First-principles data

According to DFT (r2SCAN), CaSr4Te5(110) (I4/mmm) (thickness t = 6.6 Å) has an ionization potential of 4.90 eV.

At the hybrid DFT (HSE06) level, Zn4S3Te(11-20) (R3m) (thickness t = 3.9 Å) shows an ionization potential of 6.55 eV.

According to hybrid DFT (HSE06), the (11-20) surface of Li2Ba2SbBi (P-6m2) (12.3 Å film) has an ionization potential of 3.54 eV.

According to DFT (r2SCAN), the (110) surface of scandium niobate (ScNbO4) (C2/m) (thickness t = 3.7 Å) has an ionization potential of 7.35 eV.

According to DFT (r2SCAN), Al3GaN2P2(010) (Cm) (thickness t = 5.2 Å) has an ionization potential of 5.55 eV.

At the r²SCAN+D3(BJ)-ATM level, Na2K3I5(010) (Immm) (thickness t = 10.3 Å) shows an ionization potential of 5.95 eV.

According to HSE12, a two-dimensional structure of lead iodide (PbI2) (P3m1) (3-layer) has an ionization potential of 6.88 eV.

At the DFT (r2SCAN) level, Sr3SSe2(010) (Immm) (thickness t = 6.1 Å) shows an ionization potential of 4.71 eV.

According to DFT (PBEsol), Ca3BaSe4(110) (P4/mmm) (thickness t = 15.3 Å) has an ionization potential of 4.34 eV.

At the hybrid DFT (HSE06) level, the (100) surface of SrMgSn (Pnma) (16.2 Å film) shows an ionization potential of 4.30 eV.

According to DFT (LDA), Sn3GeO8(001) (Immm) (thickness t = 10.0 Å) has an ionization potential of 7.38 eV.

At the rev-vdW-DF2 level, a sheet of InSbSeTe2 (R-3m) (1 layer) (remark: doubtful) shows an ionization potential of 5.55 eV.

At the PBEsol+D3 level, a (100)-oriented film of AlGaBaTe4 (thickness t ≈ 8 Å (ordered-cell indices)) shows an ionization potential of 5.33 eV.

According to optB86b-vdW, a two-dimensional structure of indium monotelluride (InTe) (R-3m) (1L) has an ionization potential of 5.52 eV.

According to HISS, the (100) surface of FrNa2AsS4 (I-42m) (14.4 Å film) has an ionization potential of 6.65 eV.

According to DFT (r2SCAN), Zn4HgSeTe4(010) (Cm) (thickness t = 4.3 Å) has an ionization potential of 5.65 eV.

At the DFT (PBEsol) level, a two-dimensional structure of In2SeS shows an ionization potential of 6.17 eV.

At the HSEsol level, Ga4N3As(010) (Cm) (thickness t = 5.0 Å) shows an ionization potential of 5.87 eV.

At the hybrid DFT (HSE06) level, the (010) surface of Na2CN2 (C2/m) (4.9 Å film) shows an ionization potential of 4.99 eV.

In experiments on CdSe (phase not stated), the ionisation energy is 6.62 eV (photothreshold). According to DFT (r2SCAN), the (100) surface of cadmium selenide (CdSe) (Pmmn) (thickness t = 6.5 Å) has an ionization potential of 6.05 eV.

At the MS0 level, a (100)-oriented film of TiHf2Mg3N6 (thickness t ≈ 13 Å (ordered-cell indices)) shows an ionization potential of 4.03 eV.

According to DFT (LDA), HfZn2O4(010) (Pbam) (thickness t = 14.4 Å) has an ionization potential of 6.27 eV.

According to DFT (r2SCAN), the (010) surface of strontium metatantalate (SrTa2O6) (C2/m) (thickness t = 5.8 Å) has an ionization potential of 6.66 eV.

At the HISS level, a two-dimensional structure of Sn3Ge2S5Se5 (Cm) (1L) (remark: doubtful) shows an ionization potential of 6.70 eV.